Calculated properties

bare RuAl(110), surface Ru atom (bonded to 6 Al and 4 Ru, and to 2 C of the adsorbate; 0.2 Å above the adsorbate-free surface's top heavy atom) beside intact adsorbed W(CO)6, coverage 1.00 per nm²; r2SCAN+rVV10 (remark: at best metastable, as a reacted form is lower); shortest bond length Ru-Al: 2.60 Å; longest bond length Ru-Al: 2.78 Å; shortest bond length Ru-Ru: 2.93 Å; longest bond length Ru-Ru: 3.14 Å; shortest bond length Ru-C (to the adsorbate): 2.01 Å; longest bond length Ru-C (to the adsorbate): 2.30 Å